DFT results

ScRu2Ga2 (P4/mbm), Ge substituting for Ga, 1 in 12 by DFT (r2SCAN) -> density of electronic states g(E) within roughly 0.4 eV on either side of the Fermi level 0.401 states/eV per atom
Zr4NbGa3 (I4/mcm), Ta substituting for Zr, 4.17% Ta by hybrid DFT (HSE06) -> density of electronic states g(E) within roughly 0.4 eV on either side of the Fermi level 0.734 states/eV per atom
intermetallic SrIr2GaSn (Cmme), Sb_Sn, 1/6 substitution by DFT (r2SCAN) -> density of electronic states g(E) within roughly 0.4 eV on either side of the Fermi level 0.419 states/eV per atom
C14 Laves phase ScTc2 (P6_3/mmc) by DFT (LDA) -> density of electronic states g(E) within roughly 0.4 eV on either side of the Fermi level 0.927 states/eV per atom
A15 Nb3Au by TASK -> density of electronic states g(E) within roughly 0.4 eV on either side of the Fermi level 1.095 states/eV per atom
intermetallic PdCoNiSn4 (P1) by DFT (r2SCAN) -> density of electronic states g(E) within roughly 0.4 eV on either side of the Fermi level 0.495 states/eV per atom, mixing energy relative to PdNi2Sn4 and PdCo2Sn4 in the C2/m structure -0.864 meV per atom
Zr6MnInBi (P-6) by WC -> density of electronic states g(E) within roughly 0.4 eV on either side of the Fermi level 1.053 states/eV per atom
zirconium titanium tantalum nitride ZrTiTa2N4 (Pmm2), v_N^{0} (next to 3 Ta, 1 Ti and 2 Zr), periodic cell with 32 atoms by r²SCAN+SOC -> density of electronic states g(E) within roughly 0.4 eV on either side of the Fermi level 0.360 states/eV per atom